At the DFT-r2SCAN level, the complex formed by Ta on the Hf site and Ba on the Hf site (TaHf–BaHf) in baddeleyite-type hafnium oxide (net spin 1 μB at charge 0 and 0 μB at charge -1, in a metastable form at charge -1) (remark: one charge is never the lowest (negative U); such barriers missed their lab check, and real ones can be far lower) shows a ΔEb for electron capture, q = 0 (classical, from potential energy curves along the configuration coordinate) of 0.90 eV.